DFT results

Compound  Space group  Method  Result
Ca3Co2Ga7  Cmmm  r2SCAN  ρλ along the worst axis 97.6 ×10⁻¹⁶ Ω m²
ZnCu11  #10  r2SCAN  ρλ along the worst axis 8.08 ×10⁻¹⁶ Ω m²
CoMnCr2  #99  r2SCAN  ρλ along the worst axis 40.0 ×10⁻¹⁶ Ω m²; transport spin polarisation -15 %
Zn3CuPt6  #11  r2SCAN  ρλ along the worst axis 25.4 ×10⁻¹⁶ Ω m²
TiN  #160  r2SCAN  ρλ along the worst axis 54.9 ×10⁻¹⁶ Ω m²
In3Zn2La3  #63  r2SCAN  ρλ along the worst axis 63.2 ×10⁻¹⁶ Ω m²
Bi4Sb3Te  Pm  r2SCAN+rVV10  ρλ along the worst axis 23.8 ×10⁻¹⁶ Ω m²
Cu3Pd5  #65  r2SCAN  ρλ along the worst axis 8.77 ×10⁻¹⁶ Ω m²
Sr3Ca4Bi4  Immm  r2SCAN+rVV10  ρλ along the worst axis 624 ×10⁻¹⁶ Ω m²; transport spin polarisation 99 %
GaInIrSr  #160  r2SCAN  ρλ along the worst axis 70.2 ×10⁻¹⁶ Ω m²
RhHfSr  #129  r2SCAN  ρλ along the worst axis 53.2 ×10⁻¹⁶ Ω m²
Sn5Ca  #65  r2SCAN  ρλ along the worst axis 17.5 ×10⁻¹⁶ Ω m²
IrGa3  Cmcm  r2SCAN  ρλ along the worst axis 26.9 ×10⁻¹⁶ Ω m²
CuZrMg  #107  r2SCAN  ρλ along the worst axis 12.8 ×10⁻¹⁶ Ω m²; transport spin polarisation -5 %
Zr2Mg2Sc3  #65  r2SCAN  ρλ along the worst axis 28.9 ×10⁻¹⁶ Ω m²
Cu2PtY6  #71  r2SCAN  ρλ along the worst axis 38.7 ×10⁻¹⁶ Ω m²
Hf2CTe  P63/mmc  r2SCAN  ρλ along the worst axis 44.9 ×10⁻¹⁶ Ω m²
Mo4Nb2Ti5  #2  r2SCAN  ρλ along the worst axis 12.4 ×10⁻¹⁶ Ω m²
SnPd5  #67  r2SCAN  ρλ along the worst axis 18.3 ×10⁻¹⁶ Ω m²
La2RhAgBi4  P-4m2  r2SCAN+rVV10  ρλ along the worst axis 52.1 ×10⁻¹⁶ Ω m²
SrNi2P  R-3m  r2SCAN  ρλ along the worst axis 188 ×10⁻¹⁶ Ω m²
Ga7Zr3  #12  r2SCAN  ρλ along the worst axis 18.9 ×10⁻¹⁶ Ω m²
Au3Mg  #63  r2SCAN  ρλ along the worst axis 18.9 ×10⁻¹⁶ Ω m²
Ag6BaGe2  #123  r2SCAN  ρλ along the worst axis 17.1 ×10⁻¹⁶ Ω m²
Al8Ni4Hf  #139  r2SCAN  ρλ along the worst axis 15.3 ×10⁻¹⁶ Ω m²
Sc2Ge5  #59  r2SCAN  ρλ along the worst axis 42.8 ×10⁻¹⁶ Ω m²
Zn2PtBaP  #107  r2SCAN  ρλ along the worst axis 17.8 ×10⁻¹⁶ Ω m²
Rh12Mg2As7  #174  r2SCAN  ρλ along the worst axis 48.8 ×10⁻¹⁶ Ω m²
Au2CaP  #8  r2SCAN  ρλ along the worst axis 34.1 ×10⁻¹⁶ Ω m²
Sn7Pd2Sr3  #65  r2SCAN  ρλ along the worst axis 37.8 ×10⁻¹⁶ Ω m²
Cr4Mn2Zn3N3  C2/c  r2SCAN  ρλ along the worst axis 443 ×10⁻¹⁶ Ω m²
Au4Sc3Ge2Si2  #71  r2SCAN  ρλ along the worst axis 67.8 ×10⁻¹⁶ Ω m²